Simulation summary

r2SCAN predicts that Zn(Ga) in cubic GaP (q = -1) (remark: such values missed their lab check, which had only other elements; one k-point can split like atoms by about 0.3 eV) has an initial-state chemical shift of the P 2p binding energy with respect to the defect-free host, averaged over 4 atoms located 2.3 Å from the center of the defect of -0.65 eV and an initial-state chemical shift of the Ga 2p binding energy with respect to the defect-free host, averaged over 11 atoms located 3.8 Å from the center of the defect of -0.35 eV. r2SCAN predicts that a P(In)-V(In) pair in zinc-blende InP in F-43m, no. 216 (q = -1) (remark: such values missed their lab check, which had only other elements; one k-point can split like atoms by about 0.3 eV) has an initial-state chemical shift of the phosphorus 2p binding energy for one atom 1.1 Å from the centre of the defect, referenced to the perfect lattice of 0.18 eV, an initial-state chemical shift of the phosphorus 2p binding energy for one atom 2.1 Å from the centre of the defect, referenced to the perfect lattice of 2.72 eV, an initial-state chemical shift of the P 2p binding energy with respect to the defect-free host, averaged over 2 atoms located 3.0 Å from the center of the defect of -0.77 eV, an initial-state chemical shift of the P 2p binding energy with respect to the defect-free host, averaged over 2 atoms located 3.1 Å from the center of the defect of 0.62 eV, an initial-state chemical shift of the In 3d binding energy with respect to the defect-free host, averaged over 2 atoms located 3.4 Å from the center of the defect of -0.02 eV and an initial-state chemical shift of the In 3d binding energy with respect to the defect-free host, averaged over 2 atoms located 3.5 Å from the center of the defect of -0.16 eV.